Calculated properties

PBE0-D3(BJ)//ωB97X-D3(BJ) gives O atom elimination from MoO2(OH)2 upon gas-phase electron capture to leave the MoO(OH)2⁻ anion (remark: not checked against measurements) a 0 K thermochemical threshold energy of 5.22 eV.